When Zr₃CN₂ [C2/m] (+5.4% shear deformation between [001] and [010]) is calculated with DFT-PBE, the density of states within about 0.4 eV of the Fermi level is 0.290 states/eV per atom, the energy relative to the unstrained cell is 17.87 meV/atom and the shear stress is 8.507 GPa. We ran revTPSS on La₄Sb₃ [I4̄3d] (-2.4% strain applied along the [111] axis) and found that its density of states within about 0.4 eV of the Fermi level is 0.919 states/eV per atom. We ran DFT (LDA) on NbWSn₂Se₈ [P3m1] (at 6 GPa) and found that its density of states within about 0.4 eV of the Fermi level is 0.432 states/eV per atom. When HfNb₅N₆ [C2/m] (-1.2% strain applied along the [100] axis) is calculated with DFT (LDA), the density of states within about 0.4 eV of the Fermi level is 0.351 states/eV per atom, the energy relative to the unstrained cell is 1.817 meV/atom and the uniaxial stress, positive in tension is -4.099 GPa. When WTaS₂Se₂ [P3̄m1] is calculated with DFT (LDA), the density of states within about 0.4 eV of the Fermi level is 0.318 states/eV per atom. When RuCo₂Ni₂Si₁₀ [R3m] is calculated with DFT-PBE, the density of states within about 0.4 eV of the Fermi level is 0.270 states/eV per atom. We ran WC on La₄Mn₃FeSi₄ [Pmm2] and found that its density of states within about 0.4 eV of the Fermi level is 0.843 states/eV per atom, its spin polarisation near the Fermi level is -37.04 % and its largest spin moment on one atom is 1.956 μB. When TiPtSi₂ [Pm] is calculated with optB88-vdW, the density of states within about 0.4 eV of the Fermi level is 0.597 states/eV per atom. When TaW₂ReS₈ [Pmm2] is calculated with rVV10, the density of states within about 0.4 eV of the Fermi level is 0.344 states/eV per atom. We ran rSCAN on TaGe₂Sb [P3m1] and found that its density of states within about 0.4 eV of the Fermi level is 0.467 states/eV per atom. We ran DFT-r2SCAN on Si₈C₇Ge [Pm] ((100)-plane biaxial strain: +2%) and found that its density of states within about 0.4 eV of the Fermi level is 0.069 states/eV per atom. We ran DFT-PBE on MnFePtPd₉ [P3m1] and found that its density of states within about 0.4 eV of the Fermi level is 1.054 states/eV per atom, its spin polarisation near the Fermi level is -22.07 % and its largest spin moment on one atom is 3.982 μB.